cupric oxide in P42/m; r²SCAN; net magnetic moment: 0.00 μB per atom
delafossite CuScO2 in R-3m; r2SCAN+U+rVV10; net magnetic moment: 0.00 μB per atom
Cd3SnP2S2 in P-4m2; r2SCAN+rVV10; formation energy: -0.47 eV per atom
KHf10Ta20Te10 in I4/m; r²SCAN; formation energy: -0.36 eV per atom